AgCu2Al4 (space group I4/mmm), on the lattice of RhCu2Al4
functional: DFT-LDA
density of electronic states g(E) within roughly 0.2 eV on either side of the Fermi level: 0.275 states/eV per atom

intermetallic WSn (space group No. 191), on the lattice of VSn
functional: GGA-PBEsol
c-axis resistivity scaling figure of merit (ρ$_{0λ}$): 8.875 10⁻¹⁶ Ω m²

intermetallic CaSn$_2$ (space group No. 164), +1.5% uniaxial strain along [11-20]
functional: GGA-PBEsol
frequency of the lowest Γ-point optical mode (negative values denote imaginary frequencies): 132.5 cm^-1

Ta10NiPt (space group C2/m)
functional: GGA-PBEsol
remark: doubtful: the cell and its end members may not have kept one structure
energy of mixing ΔE$_{mix}$ (reference states: Ta$_5$Pt and Ta$_5$Ni, both in space group Cmmm): -0.193 meV/atom

K$_2$TiTeO$_6$ (space group No. 225)
functional: r²SCAN
electron band mass: 0.44 mₑ

zinc metagermanate (ZnGeO$_3$) (space group No. 155)
functional: r2SCAN+rVV10
ΔE$_f$: -1.8 eV atom⁻¹

intermetallic TaCu$_5$ (space group No. 123)
functional: r²SCAN
c-axis resistivity scaling figure of merit (ρ$_{0λ}$): 12.22 10⁻¹⁶ Ω m²

ordered Mg$_{0.75}$Cd$_{0.25}$PtIn (space group No. 215)
functional: r2SCAN+rVV10+SOC
ΔE$_f$: -0.6 eV atom⁻¹

intermetallic Ca$_2$Pt$_2$Ga (space group No. 12)
functional: HISS
density of electronic states g(E) within roughly 0.4 eV on either side of the Fermi level: 0.327 states/eV per atom

CdSiPAs (space group I212121)
functional: PET-MAD-S 1.6 (machine-learned potential)
ΔE$_f$: -0.2 eV atom⁻¹

CaSnS$_2$ (calcium tin sulfide) (space group No. 123), +3% biaxial strain in the (001) plane, other dimensions held
functional: BEEF-vdW
strain energy: 16.48 meV/atom
half-trace of the in-plane stress tensor (compression negative): 3.358 GPa

HgGeS (space group No. 156), +1.2% biaxial strain in the (0001) plane
functional: rVV10
frequency of the lowest Γ-point optical mode (negative values denote imaginary frequencies): 25.73 cm^-1